Simulation summary

At the r2SCAN meta-GGA level, a neutral vacant Cs site in Cs2ReCl6 (cesium hexachlororhenate(IV)) in Fm-3m (36-atom supercell) shows a mean outward shift of the defect site's first shell of neighbours of 0.024 Å and a largest shift of a host atom of 0.034 Å.